We ran PBEsol on site-exchange disorder in Nb3Al (triniobium aluminide) [#223] (long-range order parameter 0.75, where 1 is ordered and 0 random) and found that its shortest distance from Al to the nearest Al is 2.56 Å, its shortest distance from Al to the nearest Nb is 2.61 Å and its shortest distance from Nb to the nearest Nb is 2.49 Å.
When site-exchange disorder in Ni3Al (trinickel aluminide) [#221] (long-range order parameter 0.74, where 1 is ordered and 0 random, begun with parallel moments) is calculated with PBEsol, the shortest distance from Al to the nearest Al is 2.55 Å, the shortest distance from Al to the nearest Ni is 2.33 Å and the shortest distance from Ni to the nearest Ni is 2.40 Å.